DFT results

- gaseous SiFCl2I, name: dichlorofluoroiodosilane: r2SCAN-D4//ωB97X-D3(BJ) (remark: not checked against measurements) adiabatic electron affinity 1.27 eV, anion vertical detachment energy 2.79 eV
- gaseous AlCl(NH3), name: amminechloroaluminium: r2SCAN-D4//ωB97X-D3(BJ) (remark: not checked against measurements; the ion is at best metastable; a dipole-bound anion wouldn't show in this basis) adiabatic electron affinity (the anion is in loosely held pieces) 0.03 eV
- gaseous i-Si4H10, name: isotetrasilane: CCSD(T)//ωB97X-D3(BJ) (remark: not checked against measurements) adiabatic electron affinity 0.01 eV, anion vertical detachment energy 1.12 eV
- gaseous SiFClBrI, name: bromochlorofluoroiodosilane: B2GP-PLYP-D3(BJ)//ωB97X-D3(BJ) (remark: not checked against measurements) adiabatic electron affinity 1.20 eV, anion vertical detachment energy 2.71 eV